{"compound": "Ge3Si3N8", "space_group": "Cc", "system": "neutral N vacancy (site 6 of 8), 28-atom cell", "method": "GGA-PBEsol", "total magnetic moment per cell [μB]": 1, "maximum local spin moment [μB]": 0.085}
{"compound": "(10-10) Rb2NaIrBr6 surface", "space_group": "P-3m1, no. 164", "system": "12.7 Å slab", "method": "HLE17", "valence band maximum below the vacuum level [eV]": 6.50}
{"compound": "Pt6Pd4Si5", "space_group": "C2, no. 5", "system": "Co replacing Pt (CoPt) (site 5 of 6), substitution level 1/12", "method": "r²SCAN", "electronic density of states near the Fermi level (within about 0.4 eV) [states/eV per atom]": 0.339}
{"compound": "pyrite-type SiN2", "system": "Au replacing Si (AuSi), substitution level 1/8", "method": "LDA", "total magnetic moment per cell [μB]": 1, "maximum local spin moment [μB]": 0.350}
{"compound": "HfRuPtSi2", "space_group": "I-4m2, no. 119", "method": "PET-OMat-S (machine-learned potential)", "K0 [GPa]": 197}
{"compound": "Mg2Cd5STe6", "space_group": "Cm, no. 8", "system": "neutral S self-interstitial (S_{i}), supercell of 28 atoms", "method": "GGA-PBEsol", "largest displacement of a host atom [angstrom]": 1.123}
{"compound": "Ba2Cu4SnSb3", "space_group": "P-4m2, no. 115", "system": "neutral vacant Ba site (VBa), supercell of 30 atoms", "method": "r²SCAN", "electronic density of states near the Fermi level (within about 0.4 eV) [states/eV per atom]": 0.389}
{"compound": "La2Cu3AuAs4", "space_group": "P-4m2, no. 115", "system": "neutral vacant As site (VAs) (site 1 of 3), supercell of 40 atoms", "method": "vdW-DF2", "electronic density of states near the Fermi level (within about 0.4 eV) [states/eV per atom]": 0.234}
{"compound": "TiTa2NbCo8", "space_group": "Pmm2", "system": "neutral Co vacancy (site 1 of 4), 24-atom cell", "method": "GGA-PBEsol", "electronic density of states near the Fermi level (within about 0.4 eV) [states/eV per atom]": 1.413, "spin polarization near the Fermi level [%]": -3.48, "total magnetic moment per cell [μB]": 1.824, "maximum local spin moment [μB]": 0.270}
{"compound": "CaAuAs", "space_group": "P63mc", "system": "(11-20) surface, 6.6 Å film", "method": "HSE", "calculated smallest valence-to-conduction band gap at the same k-point [eV]": 2.056}
{"compound": "dihafnium sulfide (Hf2S)", "space_group": "P6_3/mmc, no. 194", "system": "Te replacing S (TeS), substitution level 1/8", "method": "LDA", "remark": "doubtful: it includes the strain energy of another functional's geometry", "energy of substitution [eV]": 3.31}
{"compound": "VTaMo2O10", "space_group": "P4mm, no. 99", "system": "Nb replacing Mo (Nb_{Mo}), substitution level 1/4", "method": "WC", "electronic density of states near the Fermi level (within about 0.4 eV) [states/eV per atom]": 0.200, "spin polarization near the Fermi level [%]": -3.77, "total magnetic moment per cell [μB]": 1.74, "maximum local spin moment [μB]": 0.758}
{"compound": "(110) PdAuSn surface", "space_group": "I4mm, no. 107", "system": "7.5 Å slab", "method": "r2SCAN+SOC", "electronic density of states near the Fermi level (within about 0.2 eV) [states/eV per atom]": 0.413}
{"compound": "HfZr2S2Te2Se2", "space_group": "Cm, no. 8", "method": "TM", "remark": "doubtful: it includes the strain energy of another functional's geometry", "enthalpy of mixing ΔH_mix from the Cm end members HfZr2S2Se4 and HfZr2S2Te4 [meV atom⁻¹]": 3.257}
{"compound": "(110) VMn5Ga4 surface", "space_group": "P4/mmm, no. 123", "system": "6.0 Å slab", "method": "LDA", "remark": "doubtful", "net magnetization [Bohr magnetons per atom]": 1.16}
{"compound": "SrPbCuO3", "space_group": "C2/c, no. 15", "method": "GGA-PBEsol", "electronic density of states near the Fermi level (within about 0.4 eV) [states/eV per atom]": 0.153, "highest zone-center phonon frequency of the computed cell [1/cm]": 506.9}
{"compound": "Zr4Cd2O", "space_group": "P-1, no. 2", "method": "HSE12s", "cell volume per atom [Å³ per atom]": 19.4}
{"compound": "Sc3PtZn3Si2", "space_group": "P-62m", "system": "(10-10) surface, 16.9 Å film", "method": "GGA-PBEsol", "electron work function [eV]": 3.41}
{"compound": "LaRuRhAs2", "space_group": "I-4m2, no. 119", "system": "neutral vacant La site (VLa), supercell of 25 atoms", "method": "GGA-PBEsol", "electronic density of states near the Fermi level (within about 0.4 eV) [states/eV per atom]": 0.530}
{"compound": "(0001) TiZn3 surface", "space_group": "P6_3/mmc, no. 194", "system": "4.3 Å slab", "method": "PET-OMAD-S (machine-learned potential)", "E_surf [J m-2]": 1.48}
{"compound": "FePtPdNi5", "space_group": "P4/mmm, no. 123", "system": "neutral Fe-on-Pt antisite (FePt), 32-atom host supercell, chemical potentials taken from the elemental phases", "method": "SevenNet-l3i5 (machine-learned potential)", "E_form [eV]": 0.04}
{"compound": "Cs2NaLi3As2", "space_group": "Pm, no. 6", "system": "Sr replacing Na (SrNa), substitution level 1/4", "method": "r²SCAN", "energy of substitution [eV]": 0.16}
{"compound": "VSn2Se6", "space_group": "P-31m", "system": "sheet, 2 layers", "method": "r2SCAN+rVV10", "calculated band gap Eg [eV]": 0.00}
{"compound": "CsKNH5", "space_group": "Cm, no. 8", "method": "GGA-PBEsol", "formation energy [eV per atom]": -0.29}